Simulation summary

Q: What does DD-RSH-CAM give for a Fe_W center in scheelite-type barium tungstate [No. 88] (substituted fraction x = 1/4)?
A: The calculated widest gap near the Fermi level is 5.458 eV, the calculated gap between filled and empty levels is 5.458 eV, the net spin moment of the cell is 2 μB and the largest spin moment on one atom is 3.159 μB.

Task: estimate the HSE06 hybrid DFT result for Hf₅CN₄(100) surface [No. 12] (9.2 Å slab).
Answer: work function 4.04 eV